Simulation summary

Y₅Sn₃(101̄0) surface (space group P6₃/mcm) / r2SCAN meta-GGA (remark: on the Y side of (10−10), next to Y) / activation barrier Ea for dissociative adsorption of CH₄(g) calculated with the r2SCAN functional 0.34 eV / Ea(CH₄* dissociation, r2SCAN) 0.57 eV / ETS(CH₄ dissociation, r²SCAN) 0.34 eV / E_ads(dissociated CH₄, adjacent fragments, r2SCAN) -1.48 eV
Cs₁₁La₁₃N₂Se₃S₂₀ (space group Pm) / r2SCAN meta-GGA / density 4.47 g/cm3 / energy relative to competing phases 29 meV/atom / cohesion energy 4.85 eV atom⁻¹